Calculated properties

According to r²SCAN, Ba2IInO3 (space group P4/nmm, No. 129) has a bulk modulus of 32 GPa.
According to r²SCAN, CuCoMn4S8 (space group F-43m) has a bulk modulus of 80 GPa.
According to r2SCAN+rVV10, CuNb2Si2 (space group C2/m, No. 12) has a bulk modulus of 201 GPa.
According to r²SCAN, B2DyFe2 (space group Fddd, No. 70) has a bulk modulus of 164 GPa.
At the r²SCAN level, BaCaCd4 (space group P6/mmm) shows a bulk modulus of 34 GPa.
According to r2SCAN+rVV10, As3Sb4 (space group R-3m, No. 166) has a bulk modulus of 42 GPa.
At the r²SCAN level, Ba7Bi3O2 (space group I4/mmm) shows a bulk modulus of 35 GPa.
At the r²SCAN level, B3Cd4LuO10 (space group Cm, No. 8) shows a bulk modulus of 131 GPa.
According to r²SCAN, pyrochlore Ce2La2O7 has a bulk modulus of 140 GPa.
According to r²SCAN, C5Ti2V3 (space group C2/m, No. 12) has a bulk modulus of 296 GPa.
According to r2SCAN+rVV10, Al2PbTe4 (space group P4/nbm, No. 125) has a bulk modulus of 33 GPa.
At the r2SCAN+rVV10 level, CaO5SiTi (space group C2/c, No. 15) shows a bulk modulus of 140 GPa. Experiment gives it a bulk modulus of 131.4 GPa (titanite A2/a, isothermal, high-pressure A2/a phase, fit to data above 3.6 GPa, K' fixed at 4, high-pressure X-ray diffraction).
At the r2SCAN+rVV10 level, Pb3Y (space group Pm-3m, No. 221) shows a bulk modulus of 58 GPa.
According to r2SCAN+U, spinel MgO4Rh2 (space group Fd-3m, No. 227) has a bulk modulus of 188 GPa.
At the r²SCAN level, Ir3Ni7 (space group C2/m, No. 12) shows a bulk modulus of 246 GPa.
According to r²SCAN, CaF4Mg (space group P2_1/c, No. 14) has a bulk modulus of 80 GPa.
According to r²SCAN, MoO6Sc2 (space group P321, No. 150) has a bulk modulus of 168 GPa.
At the r²SCAN level, LuInO3 (space group P63cm) shows a bulk modulus of 166 GPa.
According to r²SCAN, B6Cr2Th (space group Immm, No. 71) has a bulk modulus of 254 GPa.
At the r2SCAN+U level, Ca3MgO8Si2 (space group Pmc2_1, No. 26) shows a bulk modulus of 103 GPa.
According to r²SCAN, Fe5SiB2 (space group I4/mcm) has a bulk modulus of 204 GPa.
According to r²SCAN, AgBi3O6 (space group P2/m, No. 10) has a bulk modulus of 86 GPa.
At the r²SCAN level, ZrTaOs (space group Imma) shows a bulk modulus of 216 GPa.
According to r²SCAN, F3MoO (space group P2_1/c, No. 14) has a bulk modulus of 19 GPa.
At the r²SCAN level, Al2Ni (space group Fm-3m, No. 225) shows a bulk modulus of 123 GPa.
At the r2SCAN+rVV10 level, BaHSbZn (space group P4/nmm, No. 129) shows a bulk modulus of 36 GPa.
At the r²SCAN level, K3TbF6 (space group P21/c) shows a bulk modulus of 34 GPa.
At the r²SCAN level, Nb2Pt (space group P4_2/mnm, No. 136) shows a bulk modulus of 226 GPa.
According to r2SCAN+rVV10, As3InSe6 (space group P2_1/m, No. 11) has a bulk modulus of 26 GPa.
At the r2SCAN+U level, Ca2CoTaO6 (space group P21/c) shows a bulk modulus of 195 GPa.
According to r2SCAN+rVV10, CrPSe3 (space group C2/m) has a bulk modulus of 34 GPa.
At the r²SCAN level, S5Sc6 (space group C2/m, No. 12) shows a bulk modulus of 96 GPa.